| formula | space group | case | method | remark | highest zone-center phonon frequency [cm-1] |
|---|---|---|---|---|---|
| P₂ScY₂Zr | Immm | ε_biax = +1.6% in the (001) plane, all other strains zero | PBEsol | without LO-TO splitting | 265 |
| Hf₃N₃Ta | R3m | with the lattice vectors of Hf₃ZrN₃ | r²SCAN | without LO-TO splitting | 533 |
| H₅InK₂ | P4/mmm | - | LDA | without LO-TO splitting | 1501 |
| CoGaHfRu | F4̄3m | - | HSE06 | without LO-TO splitting | 242 |
| AuPY | P6̄m2 | - | SevenNet-0 (machine-learned potential) | without LO-TO splitting | 283 |
| Al₄AsN₂P | I4̄2m | - | PET-OMat-S (machine-learned potential) | without LO-TO splitting | 523 |
| chalcopyrite GeMgSb₂ | - | at p = 1.5 GPa | r²SCAN | without LO-TO splitting | 271 |
| Ta4Nb4NiPd3 | I4mm | - | PET-OMAD-S (machine-learned potential) | without LO-TO splitting | 223 |
| Bi₂CsNa₃Rb₂ | R3̄m | - | PBEsol | without LO-TO splitting | 234 |
| PtNiGeSi | Pmm2 | at 5 GPa | SevenNet-0 (machine-learned potential) | without LO-TO splitting | 417 |
| LaPtC2 | Amm2 | - | PET-OMat-S (machine-learned potential) | without LO-TO splitting | 1324 |
| AlGaHgS₃Se | P1 | (010)-plane biaxial strain: -3% | PBEsol | without LO-TO splitting | 450 |
| BeMnO₄Zn₂ | I4̄2m | -2.4% uniaxial deformation along [110], cell otherwise fixed | HSE06 | without LO-TO splitting | 694 |
| CSi₁₃ | I4̄m2 | - | r²SCAN | without LO-TO splitting | 567 |
| AuPd₄Sn | C2/m | - | SevenNet-0 (machine-learned potential) | without LO-TO splitting | 156 |
| AgGeIn₂Sr | I4mm | - | PET-MAD-S 1.6 (machine-learned potential) | without LO-TO splitting | 200 |